Computed values

orthorhombic Y3AgN [Imma]
functional: DFT-r2SCAN
elastic stiffness C44: 46.1 GPa
elastic stiffness C55: 41.7 GPa
elastic stiffness C66: 53.0 GPa

orthorhombic CsHgPo [Immm]
functional: r2SCAN+rVV10
⟨V_Bader⟩(Cs): 39.1 Å³
⟨V_Bader⟩(Hg): 34.0 Å³
⟨V_Bader⟩(Po): 52.6 Å³

monoclinic SrSbAs [Cm]
functional: r2SCAN+rVV10
calculated band gap: 0.00 eV

orthorhombic Pd3Au2Al [Cmmm]
functional: DFT-r2SCAN
elastic stiffness C44: 73.2 GPa
elastic stiffness C55: 78.2 GPa
elastic stiffness C66: 29.6 GPa

K3PbPu3S8 [R-3m]
functional: r2SCAN+rVV10
volume: 27.9 Å³/atom

monoclinic C8H5CrNO3 [P21/c]
functional: r2SCAN+rVV10
CBM effective mass: 8.60 m_0

Sc3Ni6P5 [Pmmn]
functional: DFT-r2SCAN
formation energy: -1.03 eV per atom

tetragonal CaLa2Pd9 [P4/mmm]
functional: DFT-r2SCAN
reflectivity (450 nm): 47 %
reflectivity (550 nm): 47 %
reflectivity (633 nm): 48 %
reflectivity (650 nm): 48 %

cubic MgTiIrAl [F-43m]
functional: DFT-r2SCAN
minimum Mg–Al interatomic distance: 2.69 angstrom
minimum Mg–Ti interatomic distance: 2.69 angstrom
minimum Ti–Ir interatomic distance: 2.69 angstrom

rhombohedral MnTi3Se6 [R-3]
functional: DFT-r2SCAN
zz component of the Mn electric-field-gradient tensor in its principal axis system: -2.23 ×10²¹ V/m²
ηQ(Mn): 0.00
magnitude of e²qQ/h at the Mn site: 17.8 MHz
position of the highest-frequency peak in the manganese NQR spectrum: 5.35 MHz
zz component of the Se electric-field-gradient tensor in its principal axis system: 4.75 ×10²¹ V/m²
ηQ(Se): 0.12

tetragonal Hf2WAu [P4/mmm]
functional: DFT-r2SCAN
elastic shear modulus: 56.5 GPa
Young's modulus: 152 GPa
Poisson's coefficient ν: 0.35
calculated density: 16.3 g/cm³
bulk modulus B: 164 GPa
universal elastic anisotropy index: 0.16

La2YGa [Cmcm]
functional: DFT-r2SCAN
zz component of the Ga electric-field-gradient tensor in its principal axis system: 4.37 ×10²¹ V/m²
ηQ(Ga): 0.91
magnitude of e²qQ/h at the Ga site: 18.1 MHz
position of the highest-frequency peak in the gallium NQR spectrum: 10.2 MHz